Computed values

formula  space group  theory  remark  energy of mixing from SnO2 and GeO2 in the P42/mnm structure [meV/atom]
SnGe3O8  Immm, No. 71  rSCAN  doubtful: it includes the strain energy of another functional's geometry  38.88
SnGeO4  I41md, No. 109  vdW-DF-cx  doubtful: it includes the strain energy of another functional's geometry  38.79
Sn3GeO8  Immm, No. 71  PBEsol  -  29.60